Formula & System & Method & Remark & Result \\
\hline
cleavage of HCl* to Cl* + H* on Rh(111) with a preadsorbed I adlayer of areal density 6.0 nm⁻² & surface cell area 1.01 nm² & harmonic transition-state theory on r²SCAN+rVV10//rev-vdW-DF2 & the same calculation in rev-vdW-DF2 missed its lab check on clean surfaces' barriers; the slab's lower magnetic state isn't used & log10 of the rate constant of the forward reaction in s⁻¹ at 200 °C 11.5; log10 of the rate constant of the forward reaction in s⁻¹ at 300 °C 11.5; log10 of the rate constant of the forward reaction in s⁻¹ at 400 °C 11.6; log10 of the reverse rate constant in s⁻¹ at 300 °C, per site at unit coverages 5.9 \\
the reaction HI* + Br* → HBr* + I* on Mo(110) precovered with 6.2 Br per nm² & 1.12 nm² cell & harmonic transition-state theory on rev-vdW-DF2 & this method missed its lab check on clean surfaces' barriers; the layer rearranges into a higher form than its reference, and a lower one may exist; the path may rise further; only an estimate, as no saddle converged & 200 °C forward rate constant per site at unit coverages, log10(k/s⁻¹) 1.8; 300 °C forward rate constant per site at unit coverages, log10(k/s⁻¹) 3.6; 400 °C forward rate constant per site at unit coverages, log10(k/s⁻¹) 4.9; log10 of the reverse rate constant in s⁻¹ at 300 °C, per site at unit coverages 3.7 \\
elementary step NH$_{3}$* → NH$_{2}$* + H* on NH-covered Ir(111) with 5.8 preadsorbed NH per nm² & surface cell area 1.03 nm² & harmonic transition-state theory on r²SCAN+rVV10//rev-vdW-DF2 & the same calculation in rev-vdW-DF2 missed its lab check on clean surfaces' barriers & log10 of the rate constant of the forward reaction in s⁻¹ at 200 °C 2.7; log10 of the rate constant of the forward reaction in s⁻¹ at 300 °C 4.4; log10 of the rate constant of the forward reaction in s⁻¹ at 400 °C 5.6; log10 of the reverse rate constant in s⁻¹ at 300 °C, per site at unit coverages 6.6; log10 of the reactive sticking coefficient at 300 °C, neglecting site blocking by the layer -4.9 \\
the reaction CHCHC* → CHC* + CH* on Ru(10-15) & - & harmonic transition-state theory on RPBE//rev-vdW-DF2 & - & log10 of the rate constant of the forward reaction in s⁻¹ at 200 °C -0.1; log10 of the rate constant of the forward reaction in s⁻¹ at 300 °C 2.2; log10 of the rate constant of the forward reaction in s⁻¹ at 400 °C 3.8; log10 of the reverse rate constant in s⁻¹ at 300 °C, per site at unit coverages -1.4 \\
the reaction Al(CH3CH(CH2)CH3)* + H* → Al* + CH3CH(CH3)CH3* on Al/Sc-terminated Al3Sc(111) & - & harmonic transition-state theory on optB88-vdW//rev-vdW-DF2 & the same calculation in rev-vdW-DF2 missed its lab check on barriers & 200 °C forward rate constant per site at unit coverages, log10(k/s⁻¹) -8.6; 300 °C forward rate constant per site at unit coverages, log10(k/s⁻¹) -4.8; 400 °C forward rate constant per site at unit coverages, log10(k/s⁻¹) -2.2; log10 of the reverse rate constant in s⁻¹ at 300 °C, per site at unit coverages -3.7 \\
surface reaction CHCHC(a) → CHC(a) + CH(a) over Ni-terminated Ni$_{2}$Si(100) (δ phase, axes b < a < c) & - & harmonic transition-state theory on r²SCAN+rVV10//rev-vdW-DF2 & the same calculation in rev-vdW-DF2 missed its lab check on barriers & log10 of the rate constant of the forward reaction in s⁻¹ at 200 °C -6.6; log10 of the rate constant of the forward reaction in s⁻¹ at 300 °C -3.0; log10 of the rate constant of the forward reaction in s⁻¹ at 400 °C -0.5; log10 of the reverse rate constant in s⁻¹ at 300 °C, per site at unit coverages 5.8 \\
the reaction SiBrI2* → SiI2* + Br* on Si-terminated hexagonal MoSi2(10-11) & - & harmonic transition-state theory on r²SCAN+rVV10//rev-vdW-DF2 & the same calculation in rev-vdW-DF2 missed its lab check on barriers; the surface itself rearranges & log10 of the rate constant of the forward reaction in s⁻¹ at 200 °C 8.8; log10 of the rate constant of the forward reaction in s⁻¹ at 300 °C 9.5; log10 of the rate constant of the forward reaction in s⁻¹ at 400 °C 10.0; log10 of the reverse rate constant in s⁻¹ at 300 °C, per site at unit coverages 1.8 \\
reaction AlH(hfac)* → Al(hfac)* + H* on Al-terminated θ-CuAl2(001) & hfac: hexafluoroacetylacetonate & harmonic transition-state theory on r²SCAN+rVV10//rev-vdW-DF2 & the same calculation in rev-vdW-DF2 missed its lab check on barriers; the saddle has no imaginary mode on a rigid slab & log10 of the rate constant of the forward reaction in s⁻¹ at 200 °C 0.8; log10 of the rate constant of the forward reaction in s⁻¹ at 300 °C 2.9; log10 of the rate constant of the forward reaction in s⁻¹ at 400 °C 4.5; log10 of the reverse rate constant in s⁻¹ at 300 °C, per site at unit coverages 8.7 \\
the reaction CHCC* → CH* + C2* on Al/Co-terminated CoAl(110) & - & harmonic transition-state theory on RPBE//rev-vdW-DF2 & the barrier may be too low, as DFT didn't follow the whole path & log10 of the rate constant of the forward reaction in s⁻¹ at 200 °C 5.9; log10 of the rate constant of the forward reaction in s⁻¹ at 300 °C 7.1; log10 of the rate constant of the forward reaction in s⁻¹ at 400 °C 8.0 \\
CO_ad → C$_{ad}$ + O_ad on N/Ti-terminated TiN(100) & - & harmonic transition-state theory on RPBE//rev-vdW-DF2 & - & log10 of the rate constant of the forward reaction in s⁻¹ at 200 °C -7.8; log10 of the rate constant of the forward reaction in s⁻¹ at 300 °C -4.5; log10 of the rate constant of the forward reaction in s⁻¹ at 400 °C -2.1; log10 of the reverse rate constant in s⁻¹ at 300 °C, per site at unit coverages 2.9; log₁₀ of the surface reaction probability per collision from the gas phase at 300 °C -16.0 \\
cyclopentadienyl formation on Co(0001) via cyclo[CH(O)CHCHCHCH]* → C5H5* + O* & - & harmonic transition-state theory on r²SCAN+rVV10//rev-vdW-DF2 & the same calculation in rev-vdW-DF2 missed its lab check on barriers & log10 of the rate constant of the forward reaction in s⁻¹ at 200 °C 5.1; log10 of the rate constant of the forward reaction in s⁻¹ at 300 °C 6.5; log10 of the rate constant of the forward reaction in s⁻¹ at 400 °C 7.6; log10 of the reverse rate constant in s⁻¹ at 300 °C, per site at unit coverages -0.8 \\
MoH$_{2}$(ad) → MoH(ad) + H(ad) on β-Mo$_{2}$N(001) (Mo/N-terminated) & - & harmonic transition-state theory on RPBE//rev-vdW-DF2 & - & log10 of the rate constant of the forward reaction in s⁻¹ at 200 °C 6.2; log10 of the rate constant of the forward reaction in s⁻¹ at 300 °C 7.5; log10 of the rate constant of the forward reaction in s⁻¹ at 400 °C 8.5; log10 of the reverse rate constant in s⁻¹ at 300 °C, per site at unit coverages 11.7 \\
reaction Ni(acac)2* → Ni(CH3C(O)CHC(CH2)O)(acac)* + H* on Ni/Si-terminated NiSi(111) precovered with 2.6 Si per nm² & 1.54 nm² cell, acac: acetylacetonate & harmonic transition-state theory on optB88-vdW//rev-vdW-DF2 & the same calculation in rev-vdW-DF2 missed its lab check on clean surfaces' barriers; may be too fast, as any rise to the separated fragments isn't counted & log10 of the rate constant of the forward reaction in s⁻¹ at 200 °C -0.1; log10 of the rate constant of the forward reaction in s⁻¹ at 300 °C 2.1; log10 of the rate constant of the forward reaction in s⁻¹ at 400 °C 3.7; log₁₀ of the surface reaction probability per collision from the gas phase at 300 °C -1.6 \\
the reaction CH3C(CH2)CH2* → tmm* + H* on Al-terminated RuAl(100) & tmm: trimethylenemethane & harmonic transition-state theory on r²SCAN+rVV10//rev-vdW-DF2 & the same calculation in rev-vdW-DF2 missed its lab check on barriers & log10 of the rate constant of the forward reaction in s⁻¹ at 200 °C 3.7; log10 of the rate constant of the forward reaction in s⁻¹ at 300 °C 5.2; log10 of the rate constant of the forward reaction in s⁻¹ at 400 °C 6.3; log10 of the reverse rate constant in s⁻¹ at 300 °C, per site at unit coverages 6.2 \\